First-principles data

Task: estimate the PET-OMat-S (machine-learned potential) result for the Te_S defect (next to 6 Pb) in Pb3Sn2S2Se3 (space group R3m) (1 in 8).
Answer: ΔE_sub 0.50 eV

Task: estimate the HSE06 result for the Ge_Si defect (site 4 of 4) in PtSi4P4 (space group P1) (1 in 16) (remark: doubtful: the cell isn't fully relaxed).
Answer: ΔE_sub 0.39 eV

Q: What does r2SCAN give for the Sn_Ge defect (8-fold site) in Y2Pt4InGe3 (space group C222) (1 in 9)?
A: The ΔE_sub is -0.17 eV.

Q: What does HSE06 give for substitutional vanadium on the Nb site in Na2NbF6 (space group P4_2/mnm) (1 in 4) (remark: doubtful: it includes the strain energy of another functional's geometry)?
A: The ΔE_sub is -3.53 eV.

Task: estimate the rVV10 result for the S_Se defect (next to 3 As) in Sn2As2Se5 (space group P-3m1) (1 in 20).
Answer: ΔE_sub -0.01 eV

Q: What does HSE06 give for the Cr_P defect in silver thiophosphate (space group Pmn2_1) (1 in 4) (remark: doubtful: it includes the strain energy of another functional's geometry)?
A: The ΔE_sub is 0.87 eV.

Q: What does PBEsol give for the Al_Ge defect (site 12 of 12) in SnGe12Si3 (space group Pm) (1 in 24)?
A: The ΔE_sub is 0.44 eV.

Q: What does PBEsol give for the Pt_Ag defect (site 2 of 4) in Ag7Cu2 (space group P-3m1) (1 in 28)?
A: The ΔE_sub is -0.33 eV.

Q: What does SG4 give for Tl substituting for Ga (next to 2 Ga, 6 Zn and 4 Zr) in Zr2Zn3Ga3 (space group Pmmm) (1 in 12) (remark: doubtful: it includes the strain energy of another functional's geometry)?
A: The ΔE_sub is 1.20 eV.

Task: estimate the HSE06 result for Si substituting for Ga (site 4 of 4) in Sc2TiGa9 (space group P4/mmm) (1 in 18).
Answer: ΔE_sub 0.62 eV

Q: What does vdW-DF-cx give for the B_Ge defect in hexagonal-diamond germanium (space group P6_3/mmc) (1 in 48) (remark: doubtful: it includes the strain energy of another functional's geometry)?
A: The ΔE_sub is 0.70 eV.

Q: What does r2SCAN give for the C_N defect in Ba4N2FBr (space group R-3m) (1 in 8)?
A: The ΔE_sub is 3.50 eV.

Q: What does PET-OMAD-S (machine-learned potential) give for Cd substituting for Ag (next to 8 Ag and 4 Au) in AuAg2 (space group Fddd) (1 in 16)?
A: The ΔE_sub is -0.29 eV.

Q: What does MACE-MPA-0 (machine-learned potential) give for the Ti_Sc defect in Sc6TeO12 (space group R-3) (1 in 12)?
A: The ΔE_sub is 0.69 eV.

Q: What does optB88-vdW give for the Sn_Sb defect in Nb2CSb (space group R-3m) (1 in 13) (remark: doubtful: it includes the strain energy of another functional's geometry)?
A: The ΔE_sub is 0.13 eV.

Q: What does HSE06+D3(BJ) give for the Te_I defect in LaFBrI (space group R3m) (1 in 7) (remark: doubtful: it includes the strain energy of another functional's geometry)?
A: The ΔE_sub is 2.83 eV.

Q: What does HSE06 give for the Ga_Sn defect (site 2 of 4) in Sn2GeSi2 (space group P1) (1 in 12) (remark: doubtful: it includes the strain energy of another functional's geometry)?
A: The ΔE_sub is 0.30 eV.

Task: estimate the PBEsol result for the Au_Ag defect in Sc2AgAl2 (space group P4/mbm) (1 in 6).
Answer: ΔE_sub -1.05 eV

Task: estimate the PET-MAD-S 1.6 (machine-learned potential) result for the Al_Sn defect in zeta-Cu10Sn3 (space group P6_3/m) (1 in 6).
Answer: ΔE_sub -0.75 eV

Q: What does PET-OMat-S (machine-learned potential) give for the Mg_In defect in AuCu4In (space group F-43m) (1 in 4)?
A: The ΔE_sub is -0.79 eV.

Q: What does r2SCAN+rVV10 give for the Mo_Nb defect in CrNbCN (space group R3m) (1 in 7) (remark: doubtful)?
A: The ΔE_sub is 1.64 eV.

Q: What does PBEsol give for the Ga_Mg defect (site 2 of 2) in Mg2SnSiAs4 (space group I-4) (1 in 10)?
A: The ΔE_sub is 1.37 eV.

Q: What does r2SCAN give for the C_Si defect (site 5 of 7) in Sn4Ge5Si7 (space group P3m1) (1 in 21) (remark: doubtful)?
A: The ΔE_sub is 2.71 eV.

Task: estimate the r2SCAN result for the Bi_Si defect (site 4 of 6) in Si8CGe7 (space group Pmm2) (1 in 16).
Answer: ΔE_sub 1.69 eV